Calculated properties

Compound	Case	Functional	Remark	Result
bimolecular oxidative-addition reaction between W(CO)5(g) and HBr(g) producing WHBr(CO)5(g)	-	r2SCAN-D4//ωB97X-D3(BJ)	the same calculation in ωB97M-V missed its lab check on activation energies; part of the path wasn't followed, so the barrier may be higher	TS enthalpy at 298 K relative to separated reactants (singlet pathway, step 2 of 2) -56.8 kJ/mol
gas-phase ligand-exchange reaction HfI4 + TiCl4 → HfClI3 + TiCl3I	-	r2SCAN-D4//ωB97X-D3(BJ)	not checked against measurements; a lower saddle may exist	TS enthalpy at 298 K relative to separated reactants (singlet pathway, step 1 of 2) -2.8 kJ/mol
bimolecular oxidative-addition reaction between Rh(CH2CHCH2)(CO)2(g) and GeH4(g) producing RhH(CH2CHCH2)(GeH3)(CO)2(g)	-	PW6B95-D3(BJ)//ωB97X-D3(BJ)	the same calculation in ωB97M-V missed its lab check on activation energies; part of the path wasn't followed, so the barrier may be higher	activation enthalpy ΔH‡ at 298 K relative to separated reactants (singlet pathway) 16.3 kJ/mol
the gas-phase insertion RuCl2(CO)3 + SiCl2 → Ru(SiCl3)Cl(CO)3	-	PBE0-D3(BJ)//ωB97X-D3(BJ) (ωB97X-V for some structures)	the same calculation in ωB97M-V missed its lab check on activation energies	TS enthalpy at 298 K relative to separated reactants (singlet pathway, step 2 of 2) -224.8 kJ/mol
the gas-phase ligand exchange BBr3 + BCl3 → BBr2Cl + BBrCl2	-	PBE0-D3(BJ)//ωB97X-D3(BJ)	not checked against measurements	TS enthalpy at 298 K relative to separated reactants (singlet pathway, step 2 of 2) 50.8 kJ/mol
gas-phase ligand exchange NbH3Cp2 + AlH3 → NbH4Cp + AlH2Cp	-	ωB97M-V//ωB97X-D3(BJ)	not checked against measurements	TS enthalpy at 298 K relative to separated reactants (singlet pathway, step 1 of 2) 76.0 kJ/mol
gas-phase oxidative addition RhCp + H2S → RhHCp(SH)	-	r2SCAN-D4//ωB97X-D3(BJ)	the same calculation in ωB97M-V missed its lab check on activation energies; part of the path wasn't followed, so the barrier may be higher	transition-state enthalpy at 298 K relative to the separated reactants, triplet path -140.1 kJ/mol
the gas-phase silylation Rh(hfac)(CO)2 + SiHCl3 → Rh(SiCl3)(CO)2 + Hhfac	Hhfac: hexafluoroacetylacetone (enol), hfac: hexafluoroacetylacetonate	r2SCAN-D4//ωB97X-D3(BJ)	not checked against measurements	TS enthalpy at 298 K relative to separated reactants (singlet pathway, step 2 of 2) 81.7 kJ/mol
the gas-phase ligand exchange Pt(CH3)2(cod) + SiH2Cl2 → PtH(CH3)(cod) + SiHCl2CH3	cod: 1,5-cyclooctadiene	PW6B95-D3(BJ)//ωB97X-D3(BJ)	not checked against measurements; part of the path wasn't followed, so the barrier may be higher	TS enthalpy at 298 K relative to separated reactants (singlet pathway, step 2 of 2) 44.8 kJ/mol
gas-phase ligand-exchange reaction RhCl3 + In(CH3)3 → Rh(CH3)Cl2 + In(CH3)2Cl	-	ωB97M-V//ωB97X-D3(BJ)	not checked against measurements; a ground state's spin is unsure; part of the path wasn't followed, so the barrier may be higher	activation enthalpy ΔH‡ at 298 K relative to separated reactants (singlet pathway) -135.4 kJ/mol
gas-phase oxygen transfer Rh(MeCp) + N2O → RhO(MeCp) + N2	-	PW6B95-D3(BJ)//ωB97X-D3(BJ)	the same calculation in ωB97M-V missed its lab check on activation energies; spin-contaminated; part of the path wasn't followed, so the barrier may be higher; a far lower saddle may exist	activation enthalpy ΔH‡ at 298 K relative to separated reactants (singlet pathway) 6.2 kJ/mol
gas-phase conversion of Ta(OH)2I3 to Ta(OH)3I2 via protonolysis by H2O with release of HI	-	CCSD(T)//ωB97X-D3(BJ)	the same calculation in ωB97M-V missed its lab check on activation energies; its basis overbinds saddles with such heavy atoms, so the barrier is probably too low	TS enthalpy at 298 K relative to separated reactants (singlet pathway, step 1 of 2) -8.1 kJ/mol
the gas-phase ligand exchange Mo((CH3)3CN)2Cl2 + AlH3 → MoH((CH3)3CN)2Cl + AlH2Cl	-	ωB97M-V//ωB97X-D3(BJ)	not checked against measurements	TS enthalpy at 298 K relative to separated reactants (singlet pathway, step 2 of 2) -105.1 kJ/mol
oxidative addition reaction [Ir(acac)] + CH4 → [IrH(acac)(CH3)] in the gas phase	acac: acetylacetonate	PBE0-D3(BJ)//ωB97X-D3(BJ)	the same calculation in ωB97M-V missed its lab check on activation energies	TS enthalpy at 298 K relative to separated reactants (singlet pathway, step 2 of 2) -85.8 kJ/mol
gas-phase protolysis Ti(N(CH3)2)3Cp + HCOOH → Ti(N(CH3)2)2(HCOO)Cp + HN(CH3)2	-	ωB97M-V//ωB97X-D3(BJ)	this method missed its lab check on activation energies; a lower saddle may exist	TS enthalpy at 298 K relative to separated reactants (singlet pathway, step 2 of 2) -57.2 kJ/mol
gas-phase ligand exchange NiH(tmeda)Cl + BH3 → NiH2(tmeda) + BH2Cl	tmeda: tetramethylethylenediamine	PW6B95-D3(BJ)//ωB97X-D3(BJ)	not checked against measurements; a ground state's spin is unsure	TS enthalpy at 298 K vs. separated reactants (triplet path, step 1 of 2) -6.3 kJ/mol
gas-phase ligand-exchange reaction PtHCl(CO)2 + SiH4 → PtH2(CO)2 + SiH3Cl	-	PW6B95-D3(BJ)//ωB97X-D3(BJ)	not checked against measurements	TS enthalpy at 298 K relative to separated reactants (singlet pathway, step 2 of 2) 71.2 kJ/mol
gas-phase ligand-exchange reaction Nb(CH3)3F2 + Al(CH3)3 → Nb(CH3)4F + Al(CH3)2F	-	PW6B95-D3(BJ)//ωB97X-D3(BJ)	not checked against measurements	TS enthalpy at 298 K relative to separated reactants (singlet pathway, step 2 of 2) 9.0 kJ/mol
gas-phase ligand exchange Ir(hfac)(CO)2 + Zn(C2H5)2 → Ir(C2H5)(CO)2 + Zn(C2H5)(hfac)	hfac: hexafluoroacetylacetonate	PBE0-D3(BJ)//ωB97X-D3(BJ)	not checked against measurements; DFT didn't confirm the whole path; part of the path wasn't followed, so the barrier may be higher	activation enthalpy ΔH‡ at 298 K relative to separated reactants (singlet pathway) 18.3 kJ/mol
gas-phase insertion reaction of SiCl2 with VOCl3 giving VO(SiCl3)Cl2	-	PW6B95-D3(BJ)//ωB97X-D3(BJ)	the same calculation in ωB97M-V missed its lab check on activation energies; part of the path wasn't followed, so the barrier may be higher	activation enthalpy ΔH‡ at 298 K relative to separated reactants (singlet pathway) -6.1 kJ/mol
gas-phase ligand exchange Pt(CH3)3Cp + Zn(C2H5)2 → Pt(C2H5)(CH3)2Cp + Zn(C2H5)(CH3)	-	PW6B95-D3(BJ)//ωB97X-D3(BJ)	not checked against measurements; DFT didn't confirm the whole path; part of the path wasn't followed, so the barrier may be higher	TS enthalpy at 298 K relative to separated reactants (singlet pathway, step 2 of 2) 99.3 kJ/mol
gas-phase conversion of IrF6 to Ir(PH2)F5 via protonolysis by PH3 with release of HF	-	PW6B95-D3(BJ)//ωB97X-D3(BJ)	the same calculation in ωB97M-V missed its lab check on activation energies; strong spin-orbit coupling is left out	transition-state enthalpy (298 K, quartet, step 1 of 2) relative to infinitely separated reactants -30.4 kJ/mol
gas-phase protolysis of the iridium hexafluoroacetylacetonate Ir(hfac)(CO)2 by HI to IrI(CO)2 + enol Hhfac	Hhfac: hexafluoroacetylacetone (enol), hfac: hexafluoroacetylacetonate	ωB97M-V//ωB97X-D3(BJ)	this method missed its lab check on activation energies; a far lower saddle may exist	TS enthalpy at 298 K relative to separated reactants (singlet pathway, step 2 of 2) 20.7 kJ/mol
gas-phase ligand exchange Ru(acac)2(CO)2 + Al(CH3)2Cl → Ru(acac)Cl(CO)2 + Al(acac)(CH3)2	acac: acetylacetonate	PBE0-D3(BJ)//ωB97X-D3(BJ) (ωB97X-V for some structures)	not checked against measurements	TS enthalpy at 298 K relative to separated reactants (singlet pathway, step 1 of 2) -43.2 kJ/mol
gas-phase ligand-exchange reaction ReF6 + AlH(CH3)2 → ReHF5 + Al(CH3)2F	-	PW6B95-D3(BJ)//ωB97X-D3(BJ)	not checked against measurements; strong spin-orbit coupling is left out	transition-state enthalpy (298 K, doublet, step 1 of 2) relative to infinitely separated reactants -15.5 kJ/mol
gas-phase addition pathway from CrO2Cl2 + NH3 to Cr(NH2O)(OH)Cl2	-	PBE0-D3(BJ)//ωB97X-D3(BJ)	not checked against measurements; part of the path wasn't followed, so the barrier may be higher	TS enthalpy at 298 K vs. separated reactants (triplet path, step 2 of 2) -0.9 kJ/mol
the gas-phase ligand exchange WHBr4 + BH3 → WH2Br3 + BH2Br	-	PW6B95-D3(BJ)//ωB97X-D3(BJ) (ωB97X-V for some structures)	not checked against measurements; a far lower saddle may exist; strong spin-orbit coupling is left out	transition-state enthalpy (298 K, doublet, step 2 of 2) relative to infinitely separated reactants -40.1 kJ/mol
gas-phase reaction of (acac)Ir(cod) with SiHCl3 to form Ir(SiCl3)(cod) and enolic acetylacetone	Hacac: acetylacetone (enol), acac: acetylacetonate, cod: 1,5-cyclooctadiene	PW6B95-D3(BJ)//ωB97X-D3(BJ)	not checked against measurements	TS enthalpy at 298 K relative to separated reactants (singlet pathway, step 2 of 2) 32.0 kJ/mol
gas-phase ligand-exchange reaction MoOF4 + BCl3 → MoOClF3 + BCl2F	-	r2SCAN-D4//ωB97X-D3(BJ)	not checked against measurements	TS enthalpy at 298 K relative to separated reactants (singlet pathway, step 2 of 2) 8.9 kJ/mol
gas-phase ligand-exchange reaction MoBr4 + SiH2Cl2 → MoHBr3 + SiHBrCl2	-	PW6B95-D3(BJ)//ωB97X-D3(BJ)	not checked against measurements; part of the path wasn't followed, so the barrier may be higher	transition-state enthalpy at 298 K relative to the separated reactants, triplet path 82.6 kJ/mol
bimolecular oxidative-addition reaction between MoI4(g) and Si2H6(g) producing Mo(SiH3)2I4(g)	-	ωB97M-V//ωB97X-D3(BJ) (ωB97X-V for some structures)	this method missed its lab check on activation energies; DFT didn't confirm the whole path; spin-contaminated	TS enthalpy at 298 K relative to separated reactants (singlet pathway, step 1 of 2) 24.1 kJ/mol
gas-phase oxidative addition Ru(acac)2(CO) + HI → RuH(acac)2I(CO)	acac: acetylacetonate	PW6B95-D3(BJ)//ωB97X-D3(BJ)	the same calculation in ωB97M-V missed its lab check on activation energies	TS enthalpy at 298 K relative to separated reactants (singlet pathway, step 1 of 2) -24.2 kJ/mol